{"formula": "Si7Sn", "sg": "#215", "case": "neutral Sn vacancy, supercell of 32 atoms", "xc": "r2SCANh", "remark": "doubtful", "total spin magnetic moment of the cell [μ_B]": 0.500, "maximum spin magnetic moment on a single atom [μ_B]": 0.041}
{"formula": "O4SnTi", "sg": "#216", "case": "Sb replacing Ti, site fraction 1/4", "xc": "r2SCAN", "total spin magnetic moment of the cell [μ_B]": 1, "maximum spin magnetic moment on a single atom [μ_B]": 0.200}
{"formula": "3C-AlN", "case": "neutral N vacancy, supercell of 54 atoms", "xc": "r2SCAN+D4", "total spin magnetic moment of the cell [μ_B]": 1, "maximum spin magnetic moment on a single atom [μ_B]": 0.016}
{"formula": "GaAlP2", "sg": "P3m1", "case": "Si substituting for P (next to 3 Al and 1 Ga), 1 in 18", "xc": "r2SCAN+D3(BJ)", "remark": "doubtful", "total spin magnetic moment of the cell [μ_B]": 0.500, "maximum spin magnetic moment on a single atom [μ_B]": 0.074}